First-principles data

the reaction CH3I* → CH3* + I* on Al-terminated Al3Ta(110) by RPBE//rev-vdW-DF2 (remark: not checked against measurements) → reaction energy (each species adsorbed separately) -1.59 eV
MoO2Cl2* + H* → MoO2Cl* + HCl* on Mo(110) predosed to 5.3 H per nm², 1.12 nm² cell by harmonic transition-state theory on RPBE//rev-vdW-DF2 (remark: it may split as it lands; only an estimate, as no saddle converged; may be too fast, as any rise to the separated fragments isn't counted) → log10 of the forward rate constant in s⁻¹ (200 °C, per site at unit coverages) -14.3, log10 of the forward rate constant in s⁻¹ (300 °C, per site at unit coverages) -9.1, log10 of the forward rate constant in s⁻¹ (400 °C, per site at unit coverages) -5.5
a-InGaZnO4 with surface OH (rearranged structure) after OH → Br exchange at 3.4 sites/nm², 1.16 nm² cell by r²SCAN+rVV10 (remark: a rebuilt layer, which a real surface needn't reach; from a provisional projection; one patch of a glass that a learned potential made) → mean ICOHP of the intact back bonds to O before the modification (surface In bonded to 1 Br of the added atoms) -3.31 eV, mean ICOHP of the intact back bonds to O after the modification (surface In bonded to 1 Br of the added atoms) -3.65 eV
trimethylsilylated α-cristobalite SiO2(101) with 2.4 OSiMe3 and 2.4 OH per nm², etch step (*O)Si(CH3)3 + FNO(g) → (*O)SiF(CH3)2 + CH3(NO)(g) (FNO replacing CH3), 1.63 nm² cell by r²SCAN+rVV10 → length of the new Si-F bond in the product 1.60 Å
cubic metallic silver [Fm-3m, no. 225], pair of substitutional Ga and In atoms on the Ag sublattice, 108-site supercell, 5.04 Å apart, on lattice sites 5.03 Å apart, sharing 2 host neighbours by RPBE on rescaled r²SCAN geometries (remark: the same calculation in r2SCAN missed its lab check on indium's pairs in Cu and Ag) → binding energy (positive if they attract) 0.015 eV
hexagonal osmium [P6_3/mmc, no. 194], free-standing [0001] nanowire (d = 0.73 nm), 13 atoms per repeat, 300 K, current along the wire by DFT-r2SCAN (remark: not checked against measurements; magnetic here, unlike the bulk, perhaps spuriously; functionals differ widely on its moments; a lower magnetic state may have been missed) → ballistic conductance (Fermi level shifted by -0.2 eV) 4.70 G₀, ballistic conductance (Fermi level shifted by -0.1 eV) 5.28 G₀, ballistic conductance (Fermi level shifted by +0.1 eV) 6.33 G₀, ballistic conductance (Fermi level shifted by +0.2 eV) 7.25 G₀
Cl-terminated Si0.5Ge0.5(100)-(2×1) with one Cl per dimer atom, etch step (*Si)GeCl3 → *SiCl + GeCl2(g) (GeCl2 leaving; once the site has reacted with 2 HCl), at the Ge that starts bonded to Cl at 2.15, Cl at 2.16, Cl at 2.16 and Si at 2.45 Å, whose 2.16 Å bond breaks, whose 2.45 Å bond breaks, 1.22 nm² cell by HSE06-D3(BJ)//r²SCAN+rVV10 with a ωB97M-V cluster correction (remark: not checked against measurements; includes the strain of a crowded layer; may include the relief of strain in an etched pit; one random arrangement of the alloy) → reaction energy (to the adsorbed products, before desorption) -0.31 eV
the gas-phase ligand exchange AlF3 + AlI3 → AlF2I + AlFI2 by CCSD(T)//ωB97X-D3(BJ) (remark: not checked against measurements) → reaction enthalpy at 298 K 5.3 kJ/mol
H2O + GeH(GeH3)3 reaction yielding GeH4 + GeH(OH)(GeH3)2 in water, undissociated molecules at 1 mol/L in pure water, no explicit solvent by ωB97M-V/SMD//B3LYP-D4 (remark: checked against only a few measurements) → Gibbs energy of reaction at 25 °C 14.8 kJ/mol, electronic energy of reaction 35.4 kJ/mol
P in place of one Zr atom 1.1 Å below the Si-terminated ZrSi2(021) surface, axes c < a < b, P relaxes off the site by r²SCAN+rVV10 on rescaled rev-vdW-DF2 geometries (remark: the same calculation in rev-vdW-DF2 missed its lab check on pure metals; a whole plane shifted sideways, so it may depend on the slab's size; metastable, as a structure with a displaced host atom lies lower) → substitution energy (P taken from gaseous PH3 minus 3/2 H2, Zr returned to solid Zr) 3.38 eV
elemental silicon, oxygen-carbon pair (O_i–C_Si), charge 0, atom: C with 4 Si at 1.95 to 2.03 Å, part of the defect by HSE06 ΔSCF on r²SCAN geometries (remark: such values missed their lab check; one k-point can split like atoms by about 0.3 eV) → core-level C 1s binding-energy shift (relative to C on Si's site at charge 0) -0.20 eV
gas-phase reaction Ru(dmbd)(CO)2 + Si(NH2)(OSiH3)3 → RuH(NHSi(OSiH3)3)(dmbd)(CO)2, second reactant: a molecular model of an amino group on oxide; surface modeled: silicon oxynitride; dmbd: 2,3-dimethylbutadiene by ωB97X-D3(BJ) → H-N distance (broken bond, in the product) 2.49 Å, H-N Mayer bond order (broken bond, in the product) 0.00, Ru-H distance (new bond in the product) 1.59 Å, Ru-H Mayer bond order (new bond in the product) 0.84, Ru-N distance (new bond in the product) 2.09 Å, Ru-N Mayer bond order (new bond in the product) 0.65
an extra Mg atom in amorphous Ti42Si8N50, relaxed from the largest voids, mean over sites by PBEsol on r²SCAN geometries (remark: not checked against measurements; a learned potential made the glass) → solution energy (against bulk Mg) -0.77 eV
superlattice of alternating (111) layers of perovskite SrTiO3 and SrZrO3, 1 and 3 cation planes in turn, stress-free, space group P21/c, pseudocubic axes a ≤ b ≤ c by PBEsol on r²SCAN+rVV10 geometries (remark: this method missed its lab check) → optical permittivity along a 5.01, optical permittivity along b 5.01, optical permittivity along c 5.01
free-standing HfO2 slab (parent phase: monoclinic P21/c, orientation: (111), cation layers: 5), at -1.5% biaxial strain, bare by one-shot HSE06 on r²SCAN+rVV10 orbitals and geometries (remark: this method missed its lab check; the k-mesh can miss a band edge) → ionisation energy (from the bulk band edge, mean of both faces) 8.28 eV
amorphous multicomponent oxide with In, Ga and Zn cations in a mole ratio of 1:3:6, O atom (bonded to 1 Ga and 2 Zn; 3.12 Å from the defect) at interstitial H (charge -1; as H on metal; nearest metals Ga at 1.6 Å, Zn at 1.9 Å, Zn at 2.6 Å, Ga at 2.7 Å and Ga at 3.1 Å) by HSE06 on r²SCAN geometries (remark: such values missed their lab check; a learned potential made the glass; usually not the lowest form at this charge) → quadrupole coupling C_Q of ¹⁷O 5.36 MHz
threefold-coordinated Ge atom with one dangling bond and three Ge neighbours, near the interface between GeO2 and Ge(001), 1.5 Å into the Ge from interface 2, total charge 0, reaction: Ge-H → H in one of that atom's back bonds by r²SCAN + transition-state theory with a kT/h prefactor (remark: one path at one site in one model; not checked against measurements) → log10 of the zero-point-corrected forward rate per second (at 125 °C) 0.8, log10 of the zero-point-corrected forward rate per second (at 400 °C) 6.0, log10 of the zero-point-corrected reverse rate per second (at 125 °C) 8.4, log10 of the zero-point-corrected reverse rate per second (at 400 °C) 10.5
α-aluminium oxide, indium incorporated on the aluminum sublattice (InAl), charge +1, spin 1/2, about C1 symmetry, nucleus: Al with 6 O at 1.85 to 1.97 Å, 3.23 Å from the atom with the most spin by r²SCAN on HSE06 geometries → quadrupole coupling eQVzz/h of ²⁷Al -2.10 MHz, net spin on the atom (in its Voronoi cell) -0.003 electrons
gas-phase dissociative electron attachment e⁻ + Ga(allyl)2 → Ga(allyl)⁻ (rearranged) + allyl by B2GP-PLYP-D3(BJ)//ωB97X-D3(BJ) (remark: not checked against measurements) → thermochemical threshold energy at 0 K 0.65 eV
SiClF* dissociation to SiF* + Cl* over the Ru/Si-terminated CsCl-type RuSi(110) slab by harmonic transition-state theory on rev-vdW-DF2 (remark: this method missed its lab check on barriers) → log10 of the forward rate constant in s⁻¹ (200 °C) 6.2, log10 of the forward rate constant in s⁻¹ (300 °C) 7.3, log10 of the forward rate constant in s⁻¹ (400 °C) 8.1, log10 of the backward rate constant in s⁻¹ (300 °C, per site at unit coverages) 11.1
F atom elimination upon electron attachment to isolated TaF5(OH2) yielding TaF4(OH2)⁻ as fragments held weakly together by B2GP-PLYP-D3(BJ)//ωB97X-D3(BJ) (remark: not checked against measurements) → thermochemical threshold energy at 0 K 4.60 eV
a-InZnO (In:Zn = 5:1), metal with a share of the trapped electrons at interstitial H (charge -1; with two electrons trapped on metals) by LAK on r²SCAN geometries (remark: such values missed their lab check, which had only other elements; a learned potential made the glass; most sites may ionize in a larger cell; most sites include a lasting rearrangement of the glass; most sites are probably less stable than at charge +1) → size of the quadrupole coupling C_Q of ¹¹⁵In (mean over the 6 sites where it's bonded to 5 O) 241 MHz
gaseous OsCp⁻, anion of: (cyclopentadienyl)osmium by ωB97M-V//ωB97X-D3(BJ) (remark: a ground state's spin is unsure) → ground-state spin multiplicity 3
an O vacancy in amorphous Ga-Zn oxide (Ga:Zn = 1:2), 156-atom sample no. 3 by HISS + transition-state theory with r²SCAN prefactors (remark: a learned potential made the glass; not checked against measurements; corrected for the glass's own relaxation) → log10 of the defect's diffusivity in cm²/s (at 100 °C, Fermi level at the conduction band minimum, with trapping at charge 0) -33.5, log10 of the defect's diffusivity in cm²/s (at 200 °C, Fermi level at the conduction band minimum, with trapping at charge 0) -26.6, log10 of the defect's diffusivity in cm²/s (at 300 °C, Fermi level at the conduction band minimum, with trapping at charge 0) -22.0, log10 of the defect's diffusivity in cm²/s (at 400 °C, Fermi level at the conduction band minimum, with trapping at charge 0) -18.9
fluorite-type cobalt disilicide, gallium–vacancy pair moving on the cobalt sublattice, path: the lowest for long-range travel by DFT-PBEsol (remark: not checked against measurements) → migration barrier at a hydrostatic volume change of -1.5% 3.295 eV, migration barrier at a hydrostatic volume change of +1.5% 3.043 eV, migration barrier at -2% biaxial strain in the (001) plane in the most favourable orientation 3.215 eV, migration barrier at +2% biaxial strain in the (001) plane in the most favourable orientation 3.005 eV, migration barrier at -1% strain under uniaxial stress along [100] in the most favourable orientation 3.169 eV, migration barrier at +1% strain under uniaxial stress along [100] in the most favourable orientation 3.127 eV
H absorbed interstitially just under the (111) surface of Cu, the most weakly bound atom of an adsorbed layer of 9.9 H atoms/nm² (5 per cell), with the others left on the surface, most stable site up to 2.15 Å deep by BEEF-vdW on rescaled rev-vdW-DF2 geometries (remark: the same calculation in rev-vdW-DF2 missed its lab check on pure metals) → energy relative to H on the surface 0.55 eV
Mo(CO)6 on non-crystalline Si3N4 with surface densities of 4.3 NH2 and 4.3 NH per nm², coverage 0.86 per nm², intact by r²SCAN+rVV10 (remark: one small patch, and a learned potential made the glass; the surface is metastable, as it has a lower form; at best metastable, as a reacted form is lower in r2SCAN+rVV10) → net Bader charge on the adsorbate -0.04 e, vacuum level shift on adsorption 0.50 eV
SiH4_ad → SiH3_ad + H_ad on TiSi2(021) (C49 phase, Si termination, axes b > c > a) by RPBE//rev-vdW-DF2 (remark: not checked against measurements) → reaction energy (each species adsorbed separately) -1.04 eV
slab model of the antipolar orthorhombic Pbca ZrO2 (100) surface (free-standing, 5 cation layers), indexed on a 10.1 × 5.3 × 5.1 Å cell, bare by r²SCAN+rVV10 (remark: not checked against measurements; it may have no barrier to the lower form; only metastable) → surface stress along the cell's 5.08 Å edge (positive if tensile) 0.14 N/m, surface stress perpendicular to the cell's 5.08 Å edge (positive if tensile) 3.59 N/m, magnitude of the shear surface stress along the cell's 5.08 Å edge 3.20 N/m
aqueous conversion of [Ce(HPO4)(H2O)8]⁺ (tricapped trigonal prismatic, doublet, ligand bound by 1 phosphoryl O, protonated at phosphoryl O) to [Ce(HPO4)(H2O)7]⁺ (dodecahedral, doublet, ligand bound by 1 phosphoryl O, protonated at phosphoryl O), balanced by liquid water; ligand, in any protonation state: phosphate by ωB97M-V/SMD//B3LYP-D4 with no outer waters (remark: not checked against measurements) → standard Gibbs energy change at 25 °C -1.5 kJ/mol
bare Ru(0001) slab, Pt atom (in C9H15Pt; bonded to 8 C) of the adsorbed product of the step Pt(MeCp)Me3 → C9H15Pt* + H* (Pt(MeCp)Me3 dissociates at a C-H bond of the ring's methyl), coverage 0.99 per nm² by r²SCAN ΔSCF on r²SCAN+rVV10 geometries (remark: not checked against measurements; the product may have lower forms; less sure for a transition metal in a compound) → initial-state part of the Pt 4f7/2 shift (relative to Pt bonded to 8 C in gaseous Pt(MeCp)Me3, after adding the adsorbate-free surface's work function) 1.92 eV
aqueous conversion of [Y(C4H4O6)(H2O)5]⁺ (dodecahedral, singlet, ligand bound by 1 alcohol OH and 2 carboxyl O, protonated at alcohol O and coordinated alcohol O) to [Y(C4H4O6)(H2O)4]⁺ (capped trigonal prismatic, singlet, ligand bound by 1 alcohol OH and 2 carboxyl O, protonated at alcohol O and coordinated alcohol O), balanced by liquid water; ligand, in any protonation state: L-tartrate by PBE0-D3(BJ)/SMD//B3LYP-D4 with no outer waters (remark: not checked against measurements) → standard Gibbs energy change at 25 °C 4.7 kJ/mol